Calculated properties

Within r2SCAN, Co2NiAl3 (space group P4/mmm) is found to have an enthalpy of formation of -0.60 eV per atom.
Mn₃Pt₄In (space group I4/mmm) was studied in PBEsol (remark: not the ground state), where its enthalpy of formation equals -0.33 eV per atom.
delta-Ni₅Ga₃ was studied in r2SCAN (remark: doubtful: it includes the strain energy of another functional's geometry), where its enthalpy of formation equals -0.36 eV per atom.
Within PBEsol, ordered Cs₁.₅Na₀.₅S (space group P4̄m2) is found to have an enthalpy of formation of -0.97 eV per atom.
Within rev-vdW-DF2, MgSbSe₃ (space group R3̄) is found to have an enthalpy of formation of -0.48 eV per atom.
Within PBEsol+D3, BaSr₃O₃ (space group Ima2) (remark: doubtful: it includes the strain energy of another functional's geometry) is found to have an enthalpy of formation of -2.38 eV per atom.
Hf5MoCo4 (space group P4/mmm) was studied in PET-OMat-S (machine-learned potential), where its enthalpy of formation equals -0.33 eV per atom.
Within HSE06, Ni₄IrPdGe₂ (space group P4̄m2) is found to have an enthalpy of formation of -0.23 eV per atom.
Au₈Zn₂Mg (space group C2/m) was studied in LDA (remark: doubtful: it includes the strain energy of another functional's geometry), where its enthalpy of formation equals -0.26 eV per atom.
Ga₅AlN₃P₃ (space group Cm) was studied in optPBE-vdW (remark: doubtful: it includes the strain energy of another functional's geometry), where its enthalpy of formation equals -0.40 eV per atom.
Ti₃Sn (space group Pm3̄m) was studied in MACE-MPA-0 (machine-learned potential), where its enthalpy of formation equals -0.28 eV per atom.
Within r2SCAN, In₃GaAs₃Bi (space group Cm) is found to have an enthalpy of formation of -0.26 eV per atom.
K₂TeF₂Cl₄ (space group I4/mmm) was studied in HSE06, where its enthalpy of formation equals -1.65 eV per atom.
Within vdW-DF-C09, LaNa₃Te₃ (space group R3̄) (remark: doubtful: it includes the strain energy of another functional's geometry) is found to have an enthalpy of formation of -1.13 eV per atom.
Within rVV10, Bi₂GaSbTe₆ (space group Cm) is found to have an enthalpy of formation of -0.16 eV per atom.
Within r2SCAN, Bi₂Sb₄O₈BrCl (space group I4/mmm) is found to have an enthalpy of formation of -1.33 eV per atom.